Task: estimate the HSE06 ΔSCF on r²SCAN+rVV10 geometries result for a surface Hf atom (bonded to 5 O, and to O of the adsorbate; 2.0 Å below the adsorbate-free surface's top heavy atom) beside intact adsorbed EtOH on bare amorphous HfO2 (coverage 0.84 per nm²) (remark: its lab check passed, but had no case like this; one small patch, and a learned potential made the glass; its calibration, in a metal, may not carry over; at best metastable, as a reacted form is lower; less sure for a transition metal in a compound).
Answer: binding energy Eb of the hafnium 4f7/2 level with respect to the vacuum level of the surface without adsorbates (calibrated to one measured line) 21.89 eV